First-principles data

When a neutral O interstitial in tetragonal MgSc2Zn [P4/mmm, No. 123] (32-atom cell, chemical potentials of the pure elements) is calculated with r2SCAN, the defect formation energy is -5.25 eV.
When a neutral Te-on-S antisite defect in orthorhombic Cd4SSe2Te [Amm2, No. 38] (32-atom cell, chemical potentials of the pure elements) is calculated with LDA (remark: doubtful: it includes the strain energy of another functional's geometry), the defect formation energy is 0.23 eV.